DFT results

| Compound | Space group | Method | Result |
|---|---|---|---|
| C | P43212 | non-SCC DFTB (tight binding) | total energy with respect to the diamond structure 1055 meV per atom |
| IrWO5 | Amm2, #38 | PET-OMat-S (machine-learned potential) | frequency of the lowest Γ-point optical mode (negative values denote imaginary frequencies) 87.07 cm^-1 |